| Crystal | Symmetry | Theory | Lattice constant a [Å] | Lattice constant b [Å] | Lattice constant c [Å] |
|---|---|---|---|---|---|
| NbTi3N4 | Cmmm | DFT (r2SCAN) | 6.074 | 8.573 | 3.025 |